Calculated properties

BaAgP3O9 [P212121], Tb on Ag's site
functional: HSE06
remark: further charges may be stable; 4f levels left out
ε(2+/+) − E_v: 4.48 eV
E_c − ε(2+/+): 0.65 eV

K2CdSb(SH)S3 [P-1]
functional: r2SCAN+rVV10
formation energy from the elements: -0.88 eV/atom